{"compound": "In₀.₅Ga₀.₅As₀.₉₃₇₅Sb₀.₀₆₂₅/Al₀.₆₂₅Ga₀.₃₇₅As₀.₄₃₇₅Sb₀.₅₆₂₅ interface grown on InP(001)", "method": "HSE06+SOC", "Ec(second layer) - Ec(first layer) [eV]": 1.05, "Ev(first layer) - Ev(second layer) [eV]": -0.126, "calculated band gap of the first layer [eV]": 0.562, "calculated band gap of the second layer [eV]": 1.49}
{"compound": "GaAs₀.₄₃₇₅P₀.₄₃₇₅Sb₀.₁₂₅/Al₀.₅₆₂₅In₀.₄₃₇₅P interface grown on GaAs(001)", "method": "HSE06+SOC", "Ec(second layer) - Ec(first layer) [eV]": -0.137, "Ev(first layer) - Ev(second layer) [eV]": 0.822, "calculated band gap of the first layer [eV]": 1.49, "calculated band gap of the second layer [eV]": 2.18}
{"compound": "In₀.₃₇₅Ga₀.₆₂₅As₀.₈₁₂₅Sb₀.₁₈₇₅/AlSb₀.₅As₀.₅ interface grown on InP(001)", "method": "HSE06+SOC", "Ec(second layer) - Ec(first layer) [eV]": 0.804, "Ev(first layer) - Ev(second layer) [eV]": 0.257, "calculated band gap of the first layer [eV]": 0.505, "calculated band gap of the second layer [eV]": 1.57}
{"compound": "InSb₀.₁₂₅As₀.₈₇₅/In₀.₂₅Al₀.₇₅As₀.₅Sb₀.₅ interface grown on GaSb(001)", "method": "HSE06+SOC", "Ec(second layer) - Ec(first layer) [eV]": 1.15, "Ev(first layer) - Ev(second layer) [eV]": 0.0875, "calculated band gap of the first layer [eV]": 0.135, "calculated band gap of the second layer [eV]": 1.38}
{"compound": "InAs/In₀.₃₁₂₅Al₀.₆₈₇₅As₀.₆₈₇₅Sb₀.₃₁₂₅ interface grown on In₀.₇₅Al₀.₂₅As(001)", "method": "HSE06+SOC", "Ec(second layer) - Ec(first layer) [eV]": 1.02, "Ev(first layer) - Ev(second layer) [eV]": 0.0532, "calculated band gap of the first layer [eV]": 0.316, "calculated band gap of the second layer [eV]": 1.39}
{"compound": "GaSb₀.₉₃₇₅As₀.₀₆₂₅/Al₀.₆₂₅In₀.₃₇₅As interface grown on InP(001)", "method": "HSE06+SOC", "Ec(second layer) - Ec(first layer) [eV]": -0.190, "Ev(first layer) - Ev(second layer) [eV]": 1.11, "calculated band gap of the first layer [eV]": 0.688, "calculated band gap of the second layer [eV]": 1.61}
{"compound": "Zn₀.₇₅Cd₀.₂₅O/ZnO interface grown on ZnO(0001)", "method": "HSE06+SOC", "Ec(second layer) - Ec(first layer) [eV]": 0.550, "calculated band gap of the first layer [eV]": 1.86, "calculated band gap of the second layer [eV]": 2.47}
{"compound": "In₀.₇₅Al₀.₂₅As₀.₂₅Sb₀.₇₅/Al₀.₂₅In₀.₇₅Sb interface grown on In₀.₇₅Al₀.₂₅As₀.₂₅Sb₀.₇₅(001)", "method": "HSE06+SOC", "Ec(second layer) - Ec(first layer) [eV]": 0.295, "Ev(first layer) - Ev(second layer) [eV]": -0.159, "calculated band gap of the first layer [eV]": 0.433, "calculated band gap of the second layer [eV]": 0.569}